* orthorhombic Mg2Pd2Sn (Immm, No. 71): DFT (PBEsol) calculated E_g 0.00 eV